{"formula": "B₄C₄CuLi₃", "sg": "P2/m", "xc": "DFT-PBE", "average nearest-neighbor distance at the 18-coordinate Cu site [Å]": 2.627}